Calculated properties

r2SCAN on HSE06 geometries run on β-silicon nitride (#176), carbon–boron defect pair (CSi–BSi), charge +1, spin 1, about Cs symmetry, nucleus: N with 3 Si at 1.73 to 1.75 Å, 2.79 Å from the atom with the most spin, mean of 2 alike (remark: in a test radical the isotropic part was over 25% off the all-electron value) finished: isotropic hyperfine parameter A_iso of ¹⁴N = 3.14 MHz, dipolar hyperfine coupling T of ¹⁴N (A∥ = A_iso + 2T) = 1.87 MHz
HSE06 run on BN (F-43m), vacancy of B next to a vacancy of N, charge -1, spin 1/2, about Cs symmetry, nucleus: N with 3 B at 1.51 to 1.52 Å, with the most spin finished: isotropic hyperfine parameter A_iso of ¹⁴N = 56.9 MHz, dipolar hyperfine coupling T of ¹⁴N (A∥ = A_iso + 2T) = 33.7 MHz, ¹⁴N nuclear quadrupole coupling constant = 2.42 MHz, EFG asymmetry (Vxx − Vyy)/Vzz = 0.02, integrated spin magnetization in the atom's Voronoi volume = 0.631 electrons, s-orbital spin population in the atom's PAW sphere = 0.028 electrons
r2SCAN on HSE06 geometries run on orthorhombic Si₂N₂O (disilicon dinitride oxide) (#36), silicon-site aluminum (AlSi), charge +1, spin 1, about C1 symmetry, nucleus: N with 2 Si at 1.69 to 1.71 Å and 1 Al at 1.79 Å, 2.9 Å from the atom with the most spin (remark: in a test radical the isotropic part was over 25% off the all-electron value) finished: isotropic hyperfine parameter A_iso of ¹⁴N = 4.29 MHz, dipolar hyperfine coupling T of ¹⁴N (A∥ = A_iso + 2T) = 2.28 MHz
r2SCAN on HSE06 geometries run on wurtzite aluminum nitride (#186), nitrogen-site germanium (GeN), charge +1, spin 1, about Cs symmetry, nucleus: N with 4 Al at 1.86 to 1.90 Å, 3.05 Å from the atom with the most spin, mean of 2 alike (remark: in a test radical the isotropic part was over 25% off the all-electron value) finished: isotropic hyperfine parameter A_iso of ¹⁴N = 9.51 MHz, dipolar hyperfine coupling T of ¹⁴N (A∥ = A_iso + 2T) = 2.37 MHz
PBEsol on HSE06 geometries run on wurtzite gallium nitride, gallium-site titanium (TiGa), charge 0, spin 1/2, about Cs symmetry, nucleus: N with 3 Ga at 1.93 to 1.94 Å and 1 Ti at 2.01 Å, 2.01 Å from the atom with the most spin, mean of 2 alike finished: isotropic hyperfine parameter A_iso of ¹⁴N = 0.35 MHz, dipolar hyperfine coupling T of ¹⁴N (A∥ = A_iso + 2T) = 0.40 MHz, ¹⁴N nuclear quadrupole coupling constant = -1.43 MHz, integrated spin magnetization in the atom's Voronoi volume = 0.010 electrons
PBEsol on HSE06 geometries run on monoclinic InGaZnO₄ (IGZO) (#10), nitrogen–nitrogen defect pair (NO–NO), Ga and Zn ordered in rows, charge +3, spin 1/2, on the O site with 2 Ga and 2 Zn at a mean 1.99 Å and the O site with 1 Ga and 3 In at a mean 2.15 Å, about Cs symmetry, nucleus: N with 1 N at 1.18 Å and 1 Ga at 1.98 Å, part of the defect, 1.18 Å from the atom with the most spin finished: isotropic hyperfine parameter A_iso of ¹⁴N = 1.13 MHz, dipolar hyperfine coupling T of ¹⁴N (A∥ = A_iso + 2T) = 14.5 MHz, ¹⁴N nuclear quadrupole coupling constant = 3.50 MHz, integrated spin magnetization in the atom's Voronoi volume = 0.265 electrons